r²SCAN predicts that CsInF4·2H2O [C2/c] has a pressure coefficient of the band gap dE_g/dP of 61.8 meV/GPa, a calculated band gap volume deformation potential of -1.47 eV, a calculated logarithmic volume derivative of the minimum direct bandgap of -1.63 eV and a bulk modulus B of 23.8 GPa.
r²SCAN+U gives CoMnO6Se [C2/c] a pressure coefficient of the band gap dE_g/dP of 26.4 meV/GPa, a calculated band gap volume deformation potential of -4.48 eV, a calculated logarithmic volume derivative of the minimum direct bandgap of -3.16 eV, a logarithmic volume derivative of the magnetic moment of 0.73 and a bulk modulus B of 170 GPa.
r²SCAN+U gives B2BiFeO6 [R-3] a pressure coefficient of the band gap dE_g/dP of -4.8 meV/GPa, a calculated band gap volume deformation potential of 0.73 eV, a calculated logarithmic volume derivative of the minimum direct bandgap of 0.63 eV, a logarithmic volume derivative of the magnetic moment of 0.03 and a bulk modulus B of 152 GPa.
r²SCAN+rVV10 predicts that C13H23N3O3 [P1] has a pressure coefficient of the band gap dE_g/dP of -39.0 meV/GPa, a calculated band gap volume deformation potential of 0.50 eV, a calculated logarithmic volume derivative of the minimum direct bandgap of 0.36 eV and a bulk modulus B of 12.8 GPa.
r²SCAN gives Ca2Pb3(AsO4)3Cl [P63/m] a pressure coefficient of the band gap dE_g/dP of -34.9 meV/GPa, a calculated band gap volume deformation potential of 2.30 eV, a calculated logarithmic volume derivative of the minimum direct bandgap of 2.12 eV and a bulk modulus B of 65.8 GPa.
r²SCAN+U predicts that F5Fe3O [Pmn21] has a pressure coefficient of the band gap dE_g/dP of -5.7 meV/GPa, a calculated band gap volume deformation potential of 0.71 eV, a calculated logarithmic volume derivative of the minimum direct bandgap of 0.71 eV, a logarithmic volume derivative of the magnetic moment of 0.10 and a bulk modulus B of 123 GPa.
r²SCAN predicts that Ba3O9PdSn2 [P-3m1] has a pressure coefficient of the band gap dE_g/dP of 26.0 meV/GPa, a calculated band gap volume deformation potential of -4.03 eV, a calculated logarithmic volume derivative of the minimum direct bandgap of -4.03 eV and a bulk modulus B of 155 GPa.
r²SCAN+U predicts that AlCa2CrO5 [Ima2] has a pressure coefficient of the band gap dE_g/dP of 7.9 meV/GPa, a calculated band gap volume deformation potential of -1.17 eV, a calculated logarithmic volume derivative of the minimum direct bandgap of -2.02 eV, a logarithmic volume derivative of the magnetic moment of 0.19 and a bulk modulus B of 148 GPa.
r²SCAN gives CdP2Si [I-42d] a pressure coefficient of the band gap dE_g/dP of -28.6 meV/GPa, a calculated band gap volume deformation potential of 2.38 eV, a calculated logarithmic volume derivative of the minimum direct bandgap of 2.38 eV and a bulk modulus B of 83.1 GPa. When it is measured, the pressure slope of the gap is -7 meV/GPa (chalcopyrite, pseudodirect gap, absorption) and the bulk modulus is 97 GPa (chalcopyrite).
r²SCAN+rVV10 gives C13H12N2O [P-1] a pressure coefficient of the band gap dE_g/dP of -79.2 meV/GPa, a calculated band gap volume deformation potential of 1.04 eV, a calculated logarithmic volume derivative of the minimum direct bandgap of 1.53 eV and a bulk modulus B of 13.2 GPa.
r²SCAN predicts that Ca2BiInO6 [P21/c] has a pressure coefficient of the band gap dE_g/dP of 38.4 meV/GPa, a calculated band gap volume deformation potential of -5.33 eV, a calculated logarithmic volume derivative of the minimum direct bandgap of -4.93 eV and a bulk modulus B of 139 GPa.
r²SCAN gives CsF4O10P3Ti2 [P2/c] a pressure coefficient of the band gap dE_g/dP of 87.9 meV/GPa, a calculated band gap volume deformation potential of -2.01 eV, a calculated logarithmic volume derivative of the minimum direct bandgap of -2.02 eV and a bulk modulus B of 22.9 GPa.
r²SCAN+rVV10 gives Sb4Sr5 [Cmce] a pressure coefficient of the band gap dE_g/dP of -40.2 meV/GPa, a calculated band gap volume deformation potential of 1.46 eV, a calculated logarithmic volume derivative of the minimum direct bandgap of 0.96 eV and a bulk modulus B of 36.4 GPa.
r²SCAN+rVV10 gives Al2Se2Te [I41md] a pressure coefficient of the band gap dE_g/dP of -9.9 meV/GPa, a calculated band gap volume deformation potential of 0.28 eV and a bulk modulus B of 28.1 GPa.
r²SCAN gives Co3MnSe4 [P-43m] a pressure coefficient of the band gap dE_g/dP of -55.7 meV/GPa, a calculated band gap volume deformation potential of 1.79 eV, a calculated logarithmic volume derivative of the minimum direct bandgap of 2.89 eV, a logarithmic volume derivative of the magnetic moment of 0.41 and a bulk modulus B of 32.2 GPa.
r²SCAN+rVV10 predicts that SSe3W2 [P-6m2] has a pressure coefficient of the band gap dE_g/dP of -14.9 meV/GPa, a calculated band gap volume deformation potential of 0.59 eV, a calculated logarithmic volume derivative of the minimum direct bandgap of -1.17 eV and a bulk modulus B of 39.8 GPa.
r²SCAN gives AgFO2 [C2221] a pressure coefficient of the band gap dE_g/dP of 30.3 meV/GPa, a calculated band gap volume deformation potential of -0.68 eV, a logarithmic volume derivative of the magnetic moment of 1.08 and a bulk modulus B of 22.6 GPa.
r²SCAN+rVV10 gives W2MoTe2Se4 [P3m1] a pressure coefficient of the band gap dE_g/dP of 64.4 meV/GPa, a calculated band gap volume deformation potential of -2.18 eV, a calculated logarithmic volume derivative of the minimum direct bandgap of -2.18 eV and a bulk modulus B of 33.8 GPa.
r²SCAN predicts that BaBiF7 [Pa-3] has a pressure coefficient of the band gap dE_g/dP of 22.6 meV/GPa, a calculated band gap volume deformation potential of -1.15 eV, a calculated logarithmic volume derivative of the minimum direct bandgap of -1.19 eV and a bulk modulus B of 50.6 GPa.
r²SCAN gives Bi4O11V2 [Cm] a pressure coefficient of the band gap dE_g/dP of -10.3 meV/GPa, a calculated band gap volume deformation potential of 0.39 eV, a calculated logarithmic volume derivative of the minimum direct bandgap of 0.44 eV and a bulk modulus B of 37.5 GPa.
r²SCAN predicts that HHoO [F-43m] (remark: 4f levels left out) has a pressure coefficient of the band gap dE_g/dP of 9.7 meV/GPa, a calculated band gap volume deformation potential of -1.38 eV, a calculated logarithmic volume derivative of the minimum direct bandgap of -1.41 eV and a bulk modulus B of 142 GPa.
r²SCAN gives SrAl2O4 [P21] a pressure coefficient of the band gap dE_g/dP of 67.5 meV/GPa, a calculated band gap volume deformation potential of -5.76 eV, a calculated logarithmic volume derivative of the minimum direct bandgap of -5.08 eV and a bulk modulus B of 85.3 GPa.
r²SCAN predicts that Ag6O7Si2 [P2/c] has a pressure coefficient of the band gap dE_g/dP of -10.6 meV/GPa, a calculated band gap volume deformation potential of 0.87 eV and a bulk modulus B of 81.7 GPa.
r²SCAN+rVV10 gives CrF4O2 [P-1] a pressure coefficient of the band gap dE_g/dP of -0.5 meV/GPa, a calculated band gap volume deformation potential of 0.01 eV, a calculated logarithmic volume derivative of the minimum direct bandgap of -0.08 eV, a logarithmic volume derivative of the magnetic moment of 0.03 and a bulk modulus B of 15.5 GPa.